r²SCAN predicts that MnNi2PdPt in P21/m has an average net Bader charge per Mn atom of 0.88 e, an average net Bader charge per Ni atom of 0.12 e, an average net Bader charge per Pd atom of -0.34 e and an average net Bader charge per Pt atom of -0.78 e.